Formula, Space group, Case, Theory, Remark, Surface energy [J/m²]
LiVF6 (100) surface, No. 12, slab thickness = 11.3 Å, LDA, doubtful: it includes the strain energy of another functional's geometry, 0.17
SrRuSi3 (100) surface, No. 107, slab thickness = 8.4 Å, HSE06, doubtful: it includes the strain energy of another functional's geometry, 1.05
Ag2SnTiS4 (110) surface, No. 31, slab thickness = 10.5 Å, HISS, doubtful: it includes the strain energy of another functional's geometry, 0.10
HfPtCuIn (110) surface, No. 216, slab thickness = 4.6 Å, PBEsol, -, 1.54
LaZnSi (110) surface, No. 109, slab thickness = 6.0 Å, r²SCAN, -, 1.14
ordered SnSi1.5Ge1.5C (100) surface, No. 119, slab thickness = 3.7 Å, vdW-DF3-opt1, doubtful: it includes the strain energy of another functional's geometry, 0.89
Hf5NbRh4 (110) surface, No. 123, slab thickness = 4.7 Å, MACE-MPA-0 (machine-learned potential), -, 1.53
Ta6Mo, I4/mmm, "(001) surface, 11.5 Å film", EAM (force field), -, 2.33